1. low-density amorphous InGaZnO4 (4.75 g/cm³), In atom (bonded to 5 O; 2.77 Å from the defect) at interstitial H (charge -1; as a hydroxyl; nearest metals Zn at 2.6 Å, In at 2.8 Å, In at 2.8 Å, Zn at 2.9 Å and Zn at 3.1 Å): HSE06 on r²SCAN geometries (remark: such values missed their lab check, which had only other elements; a learned potential made the glass; it may ionize in a larger cell; metals trap two of the electrons, and in HSE06 such forms are almost never as stable as charge +1) ¹¹⁵In nuclear quadrupole coupling constant (C_Q) 206 MHz
2. gaseous TeF⁻, singlet, anion of: tellurium monofluoride: ωB97X-D3(BJ) net atomic charge of tellurium in the Hirshfeld scheme -0.65 e, net atomic charge of fluorine in the Hirshfeld scheme -0.35 e
3. Au adatom on freestanding monolayer 1T-PtSe2: dielectric-dependent range-separated hybrid r²SCAN (remark: depends on the cell's size; such values missed their lab check) ε(0/1-) − E_v 1.81 eV, E_c − ε(0/1-) 0.66 eV, CTL (0/-1) w.r.t. vacuum -4.63 eV
4. amorphous SiO2 surface with an OH density of 4.1 nm⁻², reaction O-H* + SiMe3(OEt) → O-SiMe2(OEt)* + CH4 (first ligand exchange), 1.45 nm² supercell: ωB97M-V//r²SCAN+rVV10 (remark: not checked against measurements; one patch of a glass that a learned potential made) adsorption energy before reaction, E(adsorbed) − E(separated) -1.10 eV, energy of reaction between isolated reactants and isolated products -1.72 eV, overall reaction energy at the best site found, separated reactants to separated products -2.19 eV, reaction energy excluding product desorption (separated reactants to adsorbed products) -1.86 eV, ΔE_des of the gaseous product 0.14 eV
5. CoSi(100) slab with Co/Si termination and a SiF adsorbate layer, supercell area of 1.17 nm²: RPBE//rev-vdW-DF2 (remark: not checked against measurements) average formation energy ΔE_form per adsorbed species at 0.9 adsorbates/nm², with gaseous HF, SiH4 and H2 as references -1.03 eV, average formation energy ΔE_form per adsorbed species at 3.4 adsorbates/nm², with gaseous HF, SiH4 and H2 as references -1.37 eV, average formation energy ΔE_form per adsorbed species at 5.1 adsorbates/nm², with gaseous HF, SiH4 and H2 as references -1.35 eV, average formation energy ΔE_form per adsorbed species at 6.8 adsorbates/nm², with gaseous HF, SiH4 and H2 as references -1.34 eV, average formation energy ΔE_form per adsorbed species at 8.5 adsorbates/nm², with gaseous HF, SiH4 and H2 as references -1.29 eV, average formation energy ΔE_form per adsorbed species at 10.2 adsorbates/nm², with gaseous HF, SiH4 and H2 as references -1.23 eV
6. isolated Ir adatom on Ir(111) with 0.25 ML of Zn substituted into the surface layer: RPBE (remark: the same calculation in r2SCAN+rVV10 missed its lab check on metal adatoms; the added element's arrangement is assumed) energy of adsorption from the free atom (negative for stable adsorption) -5.216 eV
7. the reaction C2H4* → 2 CH2* on Si-terminated MnP-type RhSi(011) (axes b < a < c): optB88-vdW//rev-vdW-DF2 (remark: not checked against measurements) reaction energy relative to isolated adsorbed species, without coadsorbate interactions 0.58 eV
8. cyclo[CH2CH2CH2CH2CH2CH2CH2CH]* + * → cyclo[CH2CH2CH2CH2CH2CH2CHCH]* + H* over Rh(111): r²SCAN+rVV10//rev-vdW-DF2 (remark: the same calculation in rev-vdW-DF2 missed its lab check; the slab's lower magnetic state isn't used) activation barrier relative to the adsorbed reactant 0.37 eV
9. bare Pt(111), O atom (in C9H9O3Ru; bonded to C; O-C 1.15 Å) of the adsorbed product of the step Ru(dmbd)(CO)3 → C9H9O3Ru* + H* (Ru(dmbd)(CO)3 dissociates at a C-H bond of one of the diene's methyls; dmbd = 2,3-dimethylbutadiene), coverage 0.94 per nm²: r²SCAN on r²SCAN+rVV10 geometries (remark: the program warned about the relaxation's electronic state; the product may have lower forms) Bader effective charge of oxygen in the ground state -1.14 e
10. the gas-phase dissociative electron attachment e⁻ + ZrCpF3 → ZrF3 + Cp⁻: B2GP-PLYP-D3(BJ)//ωB97X-D3(BJ) (remark: not checked against measurements) thermochemical reaction threshold ΔE(0 K) 2.48 eV
11. the gas-phase ion-pair formation e⁻ + SnMe2(vinyl) → SnMe2⁺ + C2H3⁻ + e⁻: ωB97M-V//ωB97X-D3(BJ) (remark: not checked against measurements) thermochemical reaction threshold ΔE(0 K) 8.97 eV
12. the gas-phase dissociation SiH2FI → SiH2F + I: B2GP-PLYP-D3(BJ)//ωB97X-D3(BJ) (remark: not checked against measurements) bond dissociation energy at 0 K 3.25 eV
13. the gas-phase ion-pair formation e⁻ + ZrCl(OH)3 → Zr(OH)3⁺ + Cl⁻ + e⁻: r²SCAN-D4//ωB97X-D3(BJ) (remark: not checked against measurements) thermochemical reaction threshold ΔE(0 K) 7.91 eV
14. gaseous SnFCl3, name: trichlorofluorotin: ωB97M-V without VV10//ωB97X-D3(BJ) dipole moment 1.16 D
15. Si–Si bond cleavage by water in the Si cluster model Si(OH)3-SiH3 in the aqueous phase, 1 further explicit water, in pure water, associative path: DLPNO-CCSD(T)/CBS//B3LYP-D4 plus ωB97M-V/SMD solvation (remark: this method missed its lab check; the change with temperature is unreliable) base-10 logarithm of the per-bond Eyring rate (s⁻¹) in neat water at 80 °C -7.2, base-10 logarithm of the per-bond Eyring rate (s⁻¹) in neat water at 160 °C -4.7
16. otherwise H-covered Si(001) with a (2×1) reconstruction, reaction SiH2Cl* + H* → SiH2* + HCl(g) (elimination from an adsorbed fragment; the group's Cl leaves with the other site's H, and its Si atom bonds to that site) at neighbouring atoms of two dimers in one row (Ge-SiH2Cl and Ge-H), 2.36 nm² supercell: HSE06-D3(BJ)//r²SCAN+rVV10 (remark: not checked against measurements) activation barrier from the start of the path 2.72 eV, reverse barrier from the adsorbed products 1.09 eV
17. monoclinic Ga2O3, palladium interstitial defect (Pd_i), ground-state configuration along the migration path: HSE (remark: not checked against measurements) P_min (q = 0), lowest principal value of the elastic dipole tensor P_ij (P > 0 for expansion) 13.5 eV, P_2 (q = 0), elastic dipole tensor eigenvalue with P_1 ≤ P_2 ≤ P_3 (positive for expansion) 21.0 eV, largest principal value of the elastic dipole tensor in charge state 0 (positive for lattice expansion) 22.7 eV
18. (111) face of silicon with one hydrogen atom chemisorbed on each outermost atom, band of the bend of SiH bonded to three Si (6 modes per cell) at the reacting site after the step Si-H* + MoO2Cl2 → Si-MoO2Cl* + HCl, 1.2 nm² surface cell: GGA-PBEsol (remark: not checked against measurements; the product may have lower forms; rough, from few k-points) integrated IR absorption intensity per cell, summed over both in-plane polarisations 1800 km/mol
19. amorphous Si3N4 with surface densities of 4.3 NH2 and 4.3 NH per nm², reaction Mo(CO)6 → MoC6O6(NH2)* (in which the surface's Si-N bond parts, with what it took from the surface in brackets) at a full inhibitor layer of CF3COOH (bound by CF3COOH + NH2* → C2O2F3* + NH3; 3.4 per nm²), surface cell area 1.16 nm²: rev-vdW-DF2//r²SCAN+rVV10 (remark: not checked against measurements; its edge-sharing tetrahedra may be unusually reactive; one patch of a glass that a learned potential made; the slab has a lower form) ΔE‡ relative to the separated reactants 1.88 eV, activation energy from the adsorbed state 2.28 eV, shift of the transition-state energy by the inhibitor, inhibited less uninhibited surface, each at its best site 0.84 eV, reaction energy with the products still adsorbed, referenced to the separated reactants 0.14 eV
20. amorphous In-Ga-Zn oxide (In:Ga:Zn = 1:2:1), O atom (bonded to 2 Ga and 1 Zn; 2.72 Å from the defect) at an O vacancy holding one H (charge +1; as H on metal; the missing O was bonded to 1 In, 1 Ga and 1 Zn; nearest metals Ga at 1.8 Å, In at 2.1 Å, Zn at 2.5 Å, Ga at 2.8 Å and Zn at 3.4 Å): r²SCAN (remark: not checked against measurements; a learned potential made the glass; without the cell's charged background, about 0.2 eV higher per unit of positive charge; with the core hole its sign may differ) initial-state contribution to the O 1s binding energy shift from the average over O atoms in the defect-free film 0.11 eV, initial-state contribution to the O 1s binding energy shift, referenced to the same atom with no defect present 0.29 eV
21. a-InGaZnO (In:Ga:Zn = 2:1:1), In atom (with a share of the trapped electrons; neighbours O at 2.16, 2.18, 2.22 and 2.26 Å; nearest metal In at 2.80 Å; 3.87 Å from the defect) at interstitial H (charge -1; as a hydroxyl; nearest metals In at 2.6 Å, In at 2.7 Å, Zn at 2.8 Å, Ga at 2.8 Å and Zn at 3.2 Å): LAK on r²SCAN geometries (remark: such values missed their lab check, which had only other elements; a learned potential made the glass; it may ionize in a larger cell; metals trap two of the electrons, and in HSE06 such forms are almost never as stable as charge +1) ¹¹⁵In nuclear quadrupole coupling constant (C_Q) -298 MHz, η_Q 0.79
22. the gas-phase dissociative ionization e⁻ + CoHCl → CoCl⁺ + H + 2 e⁻: r²SCAN-D4//ωB97X-D3(BJ) (remark: not checked against measurements) thermochemical reaction threshold ΔE(0 K) 11.32 eV
23. a single Cu adatom on Cu(111) with Ga in a quarter of its top layer: GGA-PBEsol (remark: the same calculation in r2SCAN+rVV10 missed its lab check on metal adatoms; the added element's arrangement is assumed) energy of adsorption from the free atom (negative for stable adsorption) -3.013 eV
24. polar orthorhombic (Pca21) Hf0.5Zr0.5O2 with La on 12.5% of the cation sites and Nb on 12.5% of the cation sites, zero stress, single Hf12Zr12La4Nb4O64 SQS, single domain, axis 1 ∥ long axis, axis 3 ∥ P (fluorite reference): DFT-LDA (remark: not checked against measurements; linear only in small strains) piezoelectric modulus e33 -3.02 C m⁻², piezoelectric modulus e31 -2.04 C m⁻², piezoelectric modulus e32 -1.64 C m⁻², piezoelectric modulus e15 -0.24 C m⁻², piezoelectric modulus e24 0.90 C m⁻²
25. gas-phase reaction Cu(Me-amd) → Cu + Me-amd, Me-amd: N,N'-dimethylacetamidinato: a collision-limit estimate on PBE0-D3(BJ) (remark: not checked against measurements) log10 of the upper-bound first-order rate constant (s⁻¹) in the high-pressure limit at 200 °C -9.7, log10 of the upper-bound first-order rate constant (s⁻¹) in the high-pressure limit at 300 °C -5.2, log10 of the upper-bound first-order rate constant (s⁻¹) in the high-pressure limit at 400 °C -2.0
26. bare (0001) face of ruthenium, reaction Ru(EtCp)2 → C14H17Ru* + H* (by C-H scission; Ru(EtCp)2 = bis(ethylcyclopentadienyl)ruthenium) at a full inhibitor layer of isopropanol (bound by iPrOH → C3H7O* + ½ H2; 3.8 per nm²), surface cell area 1.57 nm²: rev-vdW-DF2//r²SCAN+rVV10 (remark: not checked against measurements; the inhibitors move aside, over an unknown barrier) reaction energy with the products still adsorbed, referenced to the separated reactants 0.13 eV
27. electron-impact fragmentation of WFCl5 gas into the cation WFCl4⁺ and the atomic anion Cl⁻: r²SCAN-D4//ωB97X-D3(BJ) (remark: not checked against measurements) thermochemical reaction threshold ΔE(0 K) 7.37 eV
28. an O vacancy holding one H in amorphous In-Ga-Zn oxide (In:Ga:Zn = 1:1:4), charge +1, with H bonded to Zn at 1.69 Å, Zn at 1.81 Å, Zn at 1.84 Å, and 2.67 Å from the nearest O: r²SCAN (remark: a learned potential made the glass; this method's wavenumbers just missed their lab check) highest harmonic wavenumber of H 1376 cm^-1, Q_B(H) -0.46 e
29. a-InGaZnO (In:Ga:Zn = 2:3:1), In atom (neighbours O at 2.16, 2.18, 2.20, 2.24, 2.30 and 2.32 Å; nearest metal Ga at 3.12 Å; 2.5 Å from the defect) at an O vacancy (charge +1; the missing O was bonded to 3 In; nearest metals In at 2.0 Å, In at 2.1 Å, In at 2.5 Å, Zn at 3.4 Å and Ga at 3.5 Å): HSE06 on r²SCAN geometries (remark: not checked against measurements; a learned potential made the glass; this method's Ga and In couplings were 30 to 70% too small in two measured radicals; the isotropic part lacks core polarization; this form is never the stable one in HSE06) ¹¹⁵In hyperfine tensor average (A_xx + A_yy + A_zz)/3 92.0 MHz, ¹¹⁵In hyperfine interaction along the principal axis of weakest coupling 89.0 MHz, A_mid(¹¹⁵In) (hyperfine principal value of intermediate magnitude) 89.0 MHz, largest-magnitude eigenvalue of the In-115 hyperfine matrix 99.0 MHz
30. amorphous HfO2 between TiN(001) electrodes with 5.2 more O per nm², N atom (bonded to 6 Ti at 2.08 to 2.16 Å; 3.0 Å from the defect's centre; 2.2 Å into the electrode from the electrode's outer plane) at an N vacancy (4.3 Å into the electrode from the electrode's outer plane) in a stack: LAK ΔSCF on r²SCAN geometries (remark: atoms' shifts narrowly missed their lab check; one small model of the interface; the stack has a lower, rebuilt form; includes a wider rearrangement of the stack) N 1s binding energy shift with respect to the same atom without the defect 0.45 eV
31. monoclinic HfO2 (P21/c), nitrogen-hydrogen pair (N_i–H_i), charge -1, spin 1/2, about C1 symmetry, nucleus: Hf with 7 O at 2.05 to 2.36 Å and 1 N at 2.32 Å, 2.32 Å from the atom with the most spin: HSE (remark: this charge is never the stable one; the isotropic part lacks core polarization) Hf-177 isotropic HFCC 37.0 MHz, ¹⁷⁷Hf dipolar HFC A_dip (A∥ = A_iso + 2A_dip) 4.79 MHz
32. gaseous HfF4(NMe3), name: tetrafluoro(trimethylamine)hafnium: B2GP-PLYP-D3(BJ)//ωB97X-D3(BJ) (remark: not checked against measurements; the ion is at best metastable) vertical detachment energy (VDE) of the anion 1.38 eV